Computed values

| crystal | symmetry | system | functional | remark | result |
|---|---|---|---|---|---|
| CsSe3 | P-1 | - | HSE06 hybrid DFT | - | calculated energy band gap 2.0 eV |
| ZrTiSnS6 | - | neutral Sn on the Ti site (SnTi) in a sheet, 36 atoms/cell | r2SCAN meta-GGA | doubtful | electron affinity χ 5.9 eV |
| C54 RuAl2(001) slab | - | 11.0 Å thick film | r2SCAN meta-GGA | - | work function 4.5 eV |
| Sr4PSbICl | P2/m | - | GGA-PBEsol | doubtful | hole effective mass m_h* harmonically averaged over directions 0.483 m0 |
| LaNiSb | P63/mmc | substitutional Pb on the Sb site (PbSb), 1 in every 8 substituted | rev-vdW-DF2 | doubtful: it includes the strain energy of another functional's geometry | substitution energy E_sub 1.5 eV |
| Hg2Zn2STe3 | Cm | substitutional Sb on the Zn site (SbZn) (next to 4 Te), 1 in every 8 substituted | MACE-MPA-0 (machine-learned potential) | - | substitution energy E_sub 2.0 eV |
| Zn2SnSiAs4 | I-4 | Cu substituting for Zn (site 1 of 2), 1 in 8 | HSE06 hybrid DFT | - | calculated largest energy gap near the Fermi level 1.171 eV; calculated HOMO-LUMO gap 0.000 eV |
| PtPd2Te3Se3 | P3m1 | - | r2SCAN meta-GGA | - | mean density of states in a window of roughly ±0.2 eV centred on E_F 0.423 states/eV per atom |